1. (101) surface of α-cristobalite SiO2 with 4.9 F/nm², ligand transfer F* + Hhfac → hfac* + HF, which hands hfac to a top Si atom (originally bonded to 3 O and 1 F), 1.63 nm^2 surface supercell: HSE06-D3(BJ)//r2SCAN+rVV10 (remark: r2SCAN+rVV10 missed its lab check on barriers) activation barrier (from the adsorbed state) 1.37 eV, transition-state energy (relative to the separated reactants) 0.94 eV, reverse barrier (from the adsorbed products) 0.14 eV, overall barrier (largest rise from any state to a later one, desorption included) 1.37 eV
2. Si(111) with one H bonded to every outermost Si atom, etch step (*Si)3SiCl + HCl(g) → (*Si)2SiCl2 + *SiH (HCl breaking the Si-Si back bond), 1.15 nm^2 surface supercell: r2SCAN+rVV10 (remark: this method missed its lab check on barriers; a higher saddle may lie on the way; a lower path may exist; other bonds change too) activation barrier (from the adsorbed state) 2.01 eV, transition-state energy (relative to the separated reactants) 1.84 eV, reverse barrier (from an intermediate) 1.78 eV